Calculated properties

According to r2SCAN+rVV10, a freestanding ZrO₂ membrane with (001) faces and 8 cation layers, derived from the tetragonal P42/nmc polymorph (Miller indices refer to a 3.6 × 3.6 × 5.2 Å cell, 2 O per 26 Å² cell on each surface replaced by 2 F each) (remark: not checked against measurements; the film left that phase as it relaxed, and what it became depends on the search) has a mean QTAIM charge of the cations in cation plane 1 from the surface (top and bottom averaged) of 2.80 e, a mean QTAIM charge of the cations in cation plane 2 from the surface (top and bottom averaged) of 2.69 e, a mean QTAIM charge of the cations in cation plane 3 from the surface (top and bottom averaged) of 2.69 e and a mean QTAIM charge of the cations in cation plane 4 from the surface (top and bottom averaged) of 2.69 e. According to r2SCAN+rVV10, an unsupported 8-cation-layer (011) slab cleaved from ferroelectric o-Hf₀.₅Zr₀.₅O₂ (Pca21) (adsorbate-free, polar axis c, Hf and Zr ordered in alternate layers, +/− faces defined by the as-cleaved polarization) (remark: not checked against measurements; the film left that phase as it relaxed, and what it became depends on the search) has an average Bader charge on the cations of cation plane 1, counting from the surface with positive polarization charge of 2.61 e, an average Bader charge on the cations of cation plane 2, counting from the surface with positive polarization charge of 2.64 e, an average Bader charge on the cations of cation plane 3, counting from the surface with positive polarization charge of 2.65 e, an average Bader charge on the cations of cation plane 4, counting from the surface with positive polarization charge of 2.66 e, an average Bader charge on the cations of cation plane 5, counting from the surface with positive polarization charge of 2.66 e and an average Bader charge on the cations of cation plane 6, counting from the surface with positive polarization charge of 2.65 e. According to r2SCAN+rVV10, a free-standing (010) film of 3 cation layers cut from monoclinic (P21/c) HfO2 (bare) (remark: not checked against measurements; it may have no barrier to the lower form; only metastable) has a mean QTAIM charge of the cations in cation plane 1 from the surface (top and bottom averaged) of 2.58 e and a mean QTAIM charge of the cations in cation plane 2 from the surface (top and bottom averaged) of 2.65 e.